Calculated properties

compound	symmetry	system	functional	remark	surface energy σ [J/m^2]
orthorhombic MoP2(100) slab	#36	t_film = 6.2 Å	HSE	doubtful: it includes the strain energy of another functional's geometry	2.59